{"formula": "Pt4In", "sg": "I4/m", "case": "(100) surface, 6.3 Å film", "xc": "HSE06", "calculated band gap [eV]": 0.00}
{"formula": "tetragonal ZrRuPdGa", "sg": "I-4m2", "xc": "HSEsol", "density of states within about 0.2 eV of the Fermi level [states/eV per atom]": 0.230, "mean Fermi velocity [10⁵ m/s]": 7.994}